Computed values

| Formula | Symmetry | Case | Method | Remark | Result |
|---|---|---|---|---|---|
| monoclinic HfO2 | P21/c | Cd on Hf's site, net spin 1 μB at charge -1 and 0 μB at charge -2 | HISS | one charge is never the lowest (negative U); such values missed their lab check | PL FWHM (0 K, electron capture, initial charge -1) 0.57 eV |
| diamond cubic elemental silicon | Fd-3m | Y in an interstitial position, net spin 0 μB at charge +3 and 1 μB at charge +2 | DD-r²SCAN | such values missed their lab check | PL FWHM (0 K, electron capture, initial charge +3) 0.10 eV |
| beta-trisilicon tetranitride | - | Re substitutional on Si, net spin 1 μB at charge 0 and 0 μB at charge -1 | HISS | such values missed their lab check | PL FWHM (0 K, electron capture, initial charge 0) 0.51 eV; photoluminescence linewidth at 0 K for recombination of a valence-band hole with the defect in charge state -1 0.50 eV |
| wurtzite gallium mononitride | - | Ir in an interstitial position, net spin 0 μB at charge +1 and 1 μB at charge 0 | HISS | a lower electronic state was found; such values missed their lab check | PL FWHM (0 K, electron capture, initial charge +1) 0.28 eV; photoluminescence linewidth at 0 K for recombination of a valence-band hole with the defect in charge state 0 0.30 eV |
| 4H-carborundum | - | pair made of H in an interstitial position and a P substitutional on Si, on the hexagonal site of Si, net spin 1 μB at charge +1 and 0 μB at charge 0, in a metastable form at charge +1 | r2SCAN | one charge is never the lowest (negative U); such values missed their lab check | PL FWHM (0 K, electron capture, initial charge +1) 0.46 eV |